{"compound": "Cd2Pb3S3Te2", "space_group": "R3m", "method": "PET-OMAD-S (machine-learned potential)", "remark": "without LO-TO splitting", "highest zone-center phonon [cm⁻¹]": 226}
{"compound": "C2N3Ti5", "space_group": "C2/m", "method": "PET-MAD-S 1.6 (machine-learned potential)", "remark": "without LO-TO splitting", "highest zone-center phonon [cm⁻¹]": 623}
{"compound": "Bi2Cl2IP", "space_group": "Pmn21", "method": "SevenNet-l3i5+D3(BJ) (machine-learned potential)", "remark": "without LO-TO splitting", "highest zone-center phonon [cm⁻¹]": 299}
{"compound": "BiNbTe4", "space_group": "Pmn21", "method": "PET-OMAD-S (machine-learned potential)", "remark": "without LO-TO splitting", "highest zone-center phonon [cm⁻¹]": 205}
{"compound": "CoCu", "space_group": "C2/m", "method": "MEAM (force field)", "remark": "without LO-TO splitting", "highest zone-center phonon [cm⁻¹]": 262}
{"compound": "ordered CuIn0.5Al0.5O2", "space_group": "P-3m1", "method": "PBEsol", "remark": "without LO-TO splitting", "highest zone-center phonon [cm⁻¹]": 747}
{"compound": "As2Ba2Pb", "space_group": "Cmc21", "method": "PBEsol", "remark": "without LO-TO splitting", "highest zone-center phonon [cm⁻¹]": 167}
{"compound": "MnFe3B2", "space_group": "Fmm2", "method": "PET-OMat-S (machine-learned potential)", "remark": "without LO-TO splitting", "highest zone-center phonon [cm⁻¹]": 563}